The ligand transfer F* + HCl → Cl* + HF, which hands Cl to a top In atom (originally bonded to 3 O and 3 F) on fluorinated (111) facet of bixbyite In2O3 carrying 3.4 F per square nanometre (1.78 nm^2 surface supercell) was studied in RPBE//r2SCAN+rVV10 (remark: r2SCAN+rVV10 missed its lab check on barriers; a barrierless path may exist; the reagent may bind far more strongly at the surface's O), where its activation barrier (from the adsorbed state) equals 0.57 eV and its overall barrier (largest rise from any state to a later one, desorption included) equals 0.67 eV.
Within r2SCAN meta-GGA, a C dangling bond with three Si neighbors and an added H atom near the polar 4H-SiC/SiO2 interface in model 4 (0.9 Å deep in 4H-SiC, interface 2, C-face (000-1) 4H-SiC/SiO2) (remark: one site in one model; this method missed its lab check) is found to have a C-H bond length (charge state 0) of 1.100 Å, a harmonic C-H stretch wavenumber (charge state 0) of 3001 cm-1, an anharmonic C-H stretch wavenumber (charge state 0) of 2882 cm-1, a harmonic C-D stretch wavenumber (charge state 0) of 2203 cm-1 and an anharmonic C-D stretch wavenumber (charge state 0) of 2139 cm-1.
A neutral N atom on Si's site in H-covered Si(001)-2×1, strained by +1.5% in its plane (2.44 nm² cell) was studied in RPBE//r2SCAN+rVV10 (remark: r2SCAN+rVV10 missed its lab check; includes a rearrangement of the surface), where its segregation energy from the ninth atomic layer to the top atomic layer (negative if favourable) equals -0.90 eV, its segregation energy from the ninth atomic layer to the third atomic layer (between the dimer rows) (negative if favourable) equals 0.23 eV, its segregation energy from the ninth atomic layer to the third atomic layer (under a dimer row) (negative if favourable) equals -0.52 eV, its segregation energy from the ninth atomic layer to the fourth atomic layer (between the dimer rows) (negative if favourable) equals 0.18 eV, its segregation energy from the ninth atomic layer to the fourth atomic layer (under a dimer row) (negative if favourable) equals -0.24 eV and its segregation energy from the ninth atomic layer to the sixth atomic layer (negative if favourable) equals 0.01 eV.
Within rev-vdW-DF2, an ordered monolayer of the thiol C12H23F3S (R-SH → RS* + ½ H2, R = 12,12,12-trifluorododecyl) on bare RuAl(110) surface (remark: this kind of calculation missed its lab check; r2SCAN+rVV10's magnetism here may be an artefact) is found to have a packing density with the lowest energy per molecule (out of 3.19 and 3.99) of 3.99 molecules/nm².
HCOOH/Ge(100)-(2×1) with OH and H on opposite ends of each dimer and every OH on the same side of the row (non-dissociative adsorption, θ = 0.78 nm⁻²) was studied in r2SCAN+rVV10 (remark: not checked against measurements), where its adsorption energy (negative if bound) equals -0.87 eV.
Within r2SCAN on HSE06 geometries, Ta on Ga's site in zinc-blende GaP (F-43m) (charge 0, spin 1, about Td symmetry, nucleus: Ga with 4 P at 2.36 Å, 7.72 Å from the atom with the most spin, mean of 12 alike) (remark: the isotropic part lacks core polarization; in a test radical the isotropic part was over 25% off the all-electron value) is found to have an isotropic ⁶⁹Ga hyperfine coupling a of 3.63 MHz and an axial ⁶⁹Ga hyperfine coupling b (A∥ = a + 2b) of 0.19 MHz.
The oxygen-titanium pair (O_i–Ti_Zr) in monoclinic zirconia (No. 14) (charge +1, spin 1/2, about C1 symmetry, nucleus: Zr with 8 O at 2.05 to 2.78 Å, 2.78 Å from the atom with the most spin) was studied in DD-PBE0 on HSE06 geometries (remark: the isotropic part is numerically unsure by about 3 MHz; the isotropic part lacks core polarization), where its isotropic ⁹¹Zr hyperfine coupling a equals -3.34 MHz.
Within r2SCAN+rVV10 with HSE06 band edges, Bi on S's site in 3R-MoS2 (R3m) (on the 3a site with 3 Mo neighbours at a mean 2.40 Å) (remark: not converged with the cell's size; spin-orbit coupling matters here, and is left out; this method missed its lab check) is found to have a transition level above valence band (0/-1) of 0.22 eV and a transition level below conduction band (0/-1) of 1.21 eV.